At the PBEsol on HSE06 geometries level, an O vacancy (charge +2; 5.5 Å into the amorphous SiO2 from the interface; nearest its centre are Si at 2.0 Å, O at 2.4 Å and O at 2.4 Å) in a stack of SiO2-on-GaN heterostructure with (1-100) substrate orientation (remark: atoms' shifts narrowly missed their lab check; one small model of the interface) shows a defect-induced O 1s core-level binding-energy shift without final-state effects, for an individual atom 2.7 Å from the defect centre of 2.81 eV, a defect-induced O 1s core-level binding-energy shift without final-state effects, for an individual atom 2.9 Å from the defect centre of 2.26 eV, a defect-induced O 1s core-level binding-energy shift without final-state effects, for an individual atom 3.3 Å from the defect centre of 2.10 eV, a defect-induced Si 2p core-level binding-energy shift without final-state effects, for an individual atom 3.4 Å from the defect centre of 1.40 eV, a defect-induced O 1s core-level binding-energy shift without final-state effects, for an individual atom 3.4 Å from the defect centre of 1.52 eV and a defect-induced initial-state Si 2p binding-energy shift for one atom 3.5 Å from the defect center (lower-valued of 2 site types at that distance) of 1.61 eV.
According to B2GP-PLYP-D3(BJ)//ωB97X-D3(BJ), the gas-phase ion-pair formation e⁻ + AlH(NMe2) → AlH⁻ + NMe2⁺ (rearranged) + e⁻ (remark: not checked against measurements) has a thermochemical threshold at 0 K of 8.17 eV.
According to DFT-PBEsol, the band of the twist of BH2 bonded to two Si (mixed with the wag of H bonded to B and Si; one mode per cell) at the reacting site after the step B2H6(g) → BH3* + BH3(g) (at the two atoms of one dimer (bare Si and bare Si)) on otherwise H-covered Si0.25Ge0.75(001)-2×1 (2.5 nm² cell) (remark: not checked against measurements; the product may have lower forms; rough, from few k-points) has an infrared intensity per cell, sum of the two in-plane polarizations of 0.9 km/mol.
According to DFT-PBEsol, wurtzite AlN alloyed with Zn and Ti at 16.7% and 16.7% of the cation sites, respectively (+3% biaxially strained (0001) film, disorder represented by a single Al32Zn8Ti8N48 SQS, concerted polarization flip through the flat-layered hexagonal structure) (remark: the same calculation in r2SCAN+rVV10 missed its lab check; real films switch at far lower fields) has a forward-switching intrinsic E_c, from the steepest gradient of the energy–polarization path of 12.8 MV/cm and an intrinsic coercive field from the maximum slope of the switching path, backward of 12.4 MV/cm.